HSE06 on r2SCAN geometries run on hexagonal SiC [P6_3mc], Ta_Si at the Si core of the basal-plane 90° Shockley partial dislocation, 4H polytype, Burgers vector 1/3⟨1-100⟩, line along ⟨11-20⟩, glide plane (0001), core structure: glide set, with the double-period reconstruction, one defect per 12.3 Å of line (remark: the same calculation in r2SCAN missed its lab check in Si) finished: defect–dislocation binding energy for q = +1, positive for attraction = 0.95 eV, defect–dislocation binding energy for q = 0, positive for attraction = 1.51 eV
HSE06 on r2SCAN geometries run on cubic Si [Fd-3m], vanadium on the silicon site at the undissociated 60° dislocation, Burgers vector 1/2⟨110⟩, line along ⟨110⟩, glide plane (111), core structure: glide set, with a 5/7 ring and its core atoms paired along the line, one defect per 15.4 Å of line (remark: the same calculation in r2SCAN missed its lab check) finished: defect–dislocation interaction energy at EF = Eg/2 above the VBM, attraction counted as positive, charge 0 at the core and -1 in bulk = 1.14 eV, defect–dislocation binding energy for q = 0, positive for attraction = 1.49 eV
r²SCAN run on cubic GaAs [F-43m], Si_Ga at the Ga core of the Lomer edge dislocation, Burgers vector 1/2⟨110⟩, line along ⟨110⟩, glide plane (001), core structure: 5/7 ring, one defect per 16.0 Å of line (remark: this method missed its lab check in Si; includes the potential of a charged line, which depends on the cell; the crystal between the cell's cores is strongly sheared) finished: Eb to the dislocation (Eb > 0 attractive), EF − E_VBM = 0.24 eV = 1.01 eV, Eb to the dislocation (Eb > 0 attractive), EF − E_VBM = 0.37 eV = 1.01 eV